Compound	Case	Method	Remark	Formation energy for charge 0 with the neutral as-built site as zero [eV]
a regular Si atom (as a self-trapping site) near the interface of SiO2 on Si(110)	4.4 Å into the amorphous SiO2 from interface 1, at a site bonded to 4 O, Fermi level at the VBM of Si	HISS	one site in one model; not checked against measurements	0.00
regular Hf atom (as a self-trapping site) near the interface of HfO2/SiO2 on Si(001)	0.7 Å into the amorphous SiO2 from interface 2, the first interface of SiO2 with HfO2, at a site bonded to 5 O, Fermi level at the VBM of Si	r2SCAN meta-GGA	one site in one model; not checked against measurements	0.00